We ran HSE06 on Ba3La6Co2Cu (P-31m) and found that its calculated band gap Eg is 0.00 eV.
We ran PBEsol on a neutral v_Se center in CsCrSe2 (R-3m) (52-atom cell) and found that its calculated max. energy gap near EF is 0.476 eV and its calculated occupied-unoccupied gap is 0.000 eV.
We ran r2SCAN on Si6Ge5S (Pm) (middle pair) and found that its pair interaction energy E_int (negative values indicate attraction) is -0.124 eV.
We ran r2SCAN on a Ga_Si center in YMn2Si2 (I4/mmm) (5.56% Ga) and found that its density of states N(E) averaged over approximately EF ± 0.4 eV is 0.493 states/eV per atom, its spin polarization P close to the Fermi level is -28.43 %, its net spin magnetisation per cell is 37.26 μ_B and its maximum site-projected spin moment is 2.407 μ_B.
We ran r2SCAN on a Ni_Cr center in Cr2InTe4 (I4_1/amd) (1 in 8) and found that its density of states N(E) averaged over approximately EF ± 0.4 eV is 0.342 states/eV per atom, its spin polarization P close to the Fermi level is 47.64 %, its net spin magnetisation per cell is 25.24 μ_B and its maximum site-projected spin moment is 3.576 μ_B.
When the (110) surface plane of Tl2Pb2Se3 (C2/m) (4.1 Å film) is calculated with HISS, the calculated lowest direct band-gap energy E_dir is 2.215 eV.
When an Ag_Au center (next to 8 Au, 3 In and 1 Pd) in PdAu3In2 (C2/m) (1 in 18) is calculated with r2SCAN (remark: doubtful: the k-mesh, or the interpolation on it, may be too coarse), the length of lattice vector a is 13.14 Å, the lattice parameter b is 3.872 Å, the c is 9.623 Å and the average distance from the impurity site to the 12 nearest atoms is 2.990 Å.
When the (001) surface plane of Zr2ZnN (Cmcm) (4.4 Å film) is calculated with HISS, the calculated band gap Eg is 0.00 eV.